Computed values

r2SCAN+rVV10 run on BiK3S3 in P213, cubic finished: elastic constant C11 = 37.5 GPa, elastic constant C12 = 9.9 GPa, elastic constant C44 = 9.9 GPa
r2SCAN+U+rVV10 run on RbKFeCl4 in P21 finished: theoretical band gap Eg = 2.97 eV
HSE06 run on C11H16ClNO3 in P-1, triclinic finished: theoretical min. direct gap = 3.05 eV, bandgap calculated with spin–orbit coupling (SOC) = 3.01 eV
r2SCAN run on Y3WO6(BO3) in P63 finished: B = 124 GPa
r2SCAN run on CsF3Pd in Pm-3m, cubic finished: average atomic basin volume of cesium from Bader analysis = 29.7 Å^3, average atomic basin volume of palladium from Bader analysis = 14.3 Å^3, average atomic basin volume of fluorine from Bader analysis = 13.2 Å^3
r2SCAN+rVV10 run on C14H28N2O4 in P-1 finished: H–N nearest-neighbor distance = 1.03 Å, C–H nearest-neighbor distance = 1.09 Å, C–O nearest-neighbor distance = 1.26 Å
r2SCAN run on C54-titanium disilicide finished: reflectivity at 450 nm = 45 %, reflectivity at 550 nm = 49 %, reflectivity at 633 nm = 49 %, reflectivity at 650 nm = 49 %
r2SCAN+rVV10 run on La4Mn3Sb8 in I-42m, tetragonal finished: average net Bader charge per La atom = 1.51 e, average net Bader charge per Mn atom = 0.57 e, average net Bader charge per Sb atom = -0.97 e
r2SCAN run on Zr4AlSn in I422 finished: zirconium 4d occupation number per atom = 3.1, normalized first moment of the occupied Zr 4d projected density of states about EF = -1.11 eV, aluminum 3p occupation number per atom = 2.4, normalized first moment of the occupied Al 3p projected density of states about EF = -2.03 eV, tin 5s occupation number per atom = 1.2, normalized first moment of the occupied Sn 5s projected density of states about EF = -7.97 eV
r2SCAN run on cerium tetraboride in P4/mbm, tetragonal finished: compression modulus = 180 GPa
r2SCAN run on Am2InNbO7 in Imma, orthorhombic finished: ΔEf = -2.89 eV atom⁻¹
r2SCAN run on Mo3V4W4 in I4/mmm, tetragonal finished: spectral extent of optical hyperbolicity = 0.00 eV, average interband ε₂ between 800 and 2500 nm = 41